At the rev-vdW-DF2 level, CH₃CC adsorbed on the Ir(111) surface shows a nearest surface Ir distance from adsorbate C of 1.90 Å, a r_max(C–C), adsorbate-internal bonds of 1.48 Å and an intramolecular C–H bond length of the adsorbed species of 1.10 Å. At the rev-vdW-DF2 level, CHC on Al/Ir-terminated IrAl(110) shows a nearest surface Ir distance from adsorbate C of 1.90 Å, a nearest surface Al distance from adsorbate C of 2.21 Å, a r(C–C) within the adsorbate of 1.35 Å and an intramolecular C–H bond length of the adsorbed species of 1.10 Å.